First-principles data

Crystal, Symmetry, Case, Method, Remark, ¹⁷O A-tensor eigenvalue of smallest magnitude [MHz], Principal component of A(¹⁷O) with the second-largest magnitude [MHz], Oxygen-17 hyperfine interaction tensor eigenvalue farthest from zero [MHz], Core correction A_1c to the ¹⁷O Fermi-contact hyperfine coupling [MHz]
alpha-alumina, "R-3c, #167", "Pd dopant on an Al site, charge -1, spin 1, about C3 symmetry, nucleus: O with 3 Al at 1.81 to 1.95 Å and 1 Pd at 2.18 Å, 2.18 Å from the atom with the most spin, mean of 6 alike", HSE06, -, -23.0, -23.0, -50.1, 6.68
monoclinic zirconia, "P2₁/c, #14", "complex of a Ga dopant on a Zr site and an O-site vacancy, charge -2, spin 1/2, on the O site with 3 Zr at a mean 2.09 Å, about C1 symmetry, nucleus: O with 4 Zr at 2.14 to 2.28 Å, 2.21 Å from the atom with the most spin", HSE06, -, 4.72, 6.97, -12.0, 3.07
HfZrO4, Pc, "Sr on Hf's site next to Y on Hf's site, polar orthorhombic phase, Hf and Zr in alternate (001) planes, charge 0, spin 1/2, about C1 symmetry, nucleus: O with 2 Zr at 2.07 to 2.26 Å, 1 Hf at 2.15 Å and 1 O at 2.30 Å, 2.3 Å from the atom with the most spin", HSE06, "a lower, rearranged state exists", -2.28, -3.14, -129, 36.0
monoclinic HfO2, P21/c, "Nb on Hf's site next to a vacancy of O, charge 0, spin 1/2, on the O site with 4 Hf at a mean 2.20 Å, about C1 symmetry, nucleus: O with 1 Nb at 2.04 Å and 2 Hf at 2.05 to 2.11 Å, 2.04 Å from the atom with the most spin", HSE06, -, 6.15, 7.73, -8.87, 2.69